Computed values

| compound | space group | functional | computed band gap [eV] |
|---|---|---|---|
| Pd₄W₃V₅ | Imm2 | DFT-HSE06 | 0.00 |